1. Rb2LaBiTeS3 (Pm): HSE06 hybrid DFT (remark: doubtful) hole mass (harmonic mean over directions) 1.087 m_e
2. Cs2N3Br (P4/mbm): r2SCAN meta-GGA (remark: doubtful) hole mass (harmonic mean over directions) 3.309 m_e
3. Na2CuTaS4 (I-42m): mBJ hole mass (harmonic mean over directions) 2.643 m_e
4. Y2BiSbTe6 (Pm): GLLB-SC hole mass (harmonic mean over directions) 0.451 m_e
5. Ga2AlAs3 (C222): TASK hole mass (harmonic mean over directions) 0.205 m_e
6. Sc2STeSe (P2/m): r2SCAN meta-GGA hole mass (harmonic mean over directions) 0.382 m_e
7. Mg2HfTiO6 (R3): MS0 (remark: doubtful) hole mass (harmonic mean over directions) 2.685 m_e
8. Cu3YAl2O6 (C2/m): r2SCAN meta-GGA (remark: doubtful) hole mass (harmonic mean over directions) 2.530 m_e
9. ZnPb2HgS4 (P-42m): HLE16 hole mass (harmonic mean over directions) 1.020 m_e
10. Mg6GeO8 (Fm-3m): v2-sregTM hole mass (harmonic mean over directions) 1.161 m_e
11. Cd3ZnSeTe3 (Cm): DFT (PBEsol) hole mass (harmonic mean over directions) 0.136 m_e, shear modulus (Hill average) 16.27 GPa, Young's modulus (Hill average) 43.57 GPa, Poisson's ratio (Hill average) 0.339, longitudinal speed of sound in a polycrystal 3.396 km/s
12. Cd3Zn3S2Se4 (P3m1): MS-B86bl hole mass (harmonic mean over directions) 0.354 m_e